* CCO* → C2* + O* on Mo(110) precovered with 10.7 O/nm², slab cell with a surface area of 1.12 nm²: harmonic transition-state theory on RPBE//rev-vdW-DF2 (remark: the layer has a lower arrangement that the search missed; the barrier may be too high, as the path starts above the reactants' lowest state; the layer rearranges into a higher form than its reference, and a lower one may exist) log10 of the rate constant of the forward reaction in s⁻¹ at 200 °C -18.8, log10 of the rate constant of the forward reaction in s⁻¹ at 300 °C -13.6, log10 of the rate constant of the forward reaction in s⁻¹ at 400 °C -9.8
* PF2O(a) → PF2(a) + O(a) on the Ru(0001) facet: harmonic transition-state theory on r²SCAN+rVV10//rev-vdW-DF2 (remark: the same calculation in rev-vdW-DF2 missed its lab check on barriers) log10 of the rate constant of the forward reaction in s⁻¹ at 200 °C -0.2, log10 of the rate constant of the forward reaction in s⁻¹ at 300 °C 2.1, log10 of the rate constant of the forward reaction in s⁻¹ at 400 °C 3.7, lg(k_rev/s⁻¹) at 300 °C, site-normalised, unit coverages -0.6